Computed values

gas-phase proton-transfer reaction ZrCl2F2 + HF → ZrClF3 + HCl
functional: r²SCAN-D4//ωB97X-D3(BJ)
remark: the same calculation in ωB97M-V missed its lab check on activation energies
298 K activation enthalpy for the singlet channel measured from the separated-reactant asymptote: -23.1 kJ/mol

Ti (titanium) (P63/mmc, #194), Ca on a lattice site (Ca_Ti)
functional: PBEsol on r²SCAN geometries
remark: not checked against measurements
Ca defect formation energy (reference: elemental bulk Ca): 1.98 eV

(0001) face of ruthenium with 25% of its hcp hollows filled by oxygen in a 2×2 superstructure, surface Ru atom (bonded to 9 Ru, and to Cl of the adsorbate; 1.2 Å below the adsorbate-free surface's top heavy atom; one of 2 alike) beside intact adsorbed AlMeCl2, surface coverage 0.99 nm⁻²
functional: PBEsol ΔSCF on r²SCAN+rVV10 geometries
remark: its lab check passed, but had no case like this
Ru 3d5/2 binding energy (referenced to the Fermi level, calibrated to one measured line): 279.66 eV
Ru 3d5/2 relative binding energy (substrate line set to zero): -0.33 eV

AlTiN2 (I41/amd, #141), P diffusing interstitially, resting state: P_N + kicked-out N
functional: r²SCAN+rVV10 on rescaled r²SCAN geometries
remark: not checked against measurements; the small cell strains the interstitial, raising its energy; the small cell strains the saddle, raising its energy
Em in the (001) plane (w/o ZPE): 2.13 eV
energy barrier to diffusion parallel to the (001) plane with zero-point vibrational energy from r2SCAN: 2.11 eV

Ti5Si3 (pentatitanium trisilicide) (P63/mcm, #193), N diffusing interstitially, parallel to [001], where diffusion is fastest
functional: r²SCAN+rVV10 + harmonic transition-state theory on rescaled r²SCAN geometries and vibrations
remark: not checked against measurements
log₁₀ D (D in m²/s) at 100 °C: -49.9
log₁₀ D (D in m²/s) at 400 °C: -30.5
log₁₀ D (D in m²/s) at 800 °C: -21.4
diffusion activation energy Q (from the slope of the Arrhenius plot at 400 °C): 3.23 eV
base-10 logarithm of the Arrhenius prefactor for diffusion in m²/s at 400 °C: -6.3

4-atom silver cluster on oxygen-covered Mo(110) (1/2 monolayer, three-fold hollows, 2×1), most stable configuration found, no reaction with the surface
functional: GGA-PBEsol
remark: the same calculation in r2SCAN+rVV10 missed its lab check; a larger cell may hold a lower, longer shape; rests on an intact structure that is metastable against reacting with the surface
reaction energy for dissociation into adsorbed fragments of 2 and 2 atoms: -0.28 eV

single Pb adatom on the Rh(110) surface
functional: transition-state theory on RPBE with PBEsol's prefactor
remark: the same calculation in r2SCAN+rVV10 missed its lab check on barriers
rate constant k_hop(25 °C) per path, second easiest direction: 0.00073 s⁻¹
rate constant k_hop(100 °C) per path, second easiest direction: 0.86 s⁻¹
rate constant k_hop(250 °C) per path, second easiest direction: 2700 s⁻¹
rate constant k_hop(400 °C) per path, second easiest direction: 240000 s⁻¹

amorphous indium-gallium oxide (1:5 In:Ga), O atom (bonded to 1 In and 2 Ga; 3.39 Å from the defect) at interstitial H (charge -1; as a hydroxyl; nearest metals Ga at 2.4 Å, Ga at 2.6 Å, Ga at 2.7 Å, Ga at 2.7 Å and Ga at 2.8 Å)
functional: LAK on r²SCAN geometries
remark: such values missed their lab check; a learned potential made the glass; metals trap two of the electrons, and in HSE06 such forms are almost never as stable as charge +1
¹⁷O quadrupole coupling C_Q (eQV_zz/h): 3.71 MHz